[DFT (r2SCAN)] Al4Nb11Re [P1], middle pair: shortest distance between the two Re atoms = 3.126 Å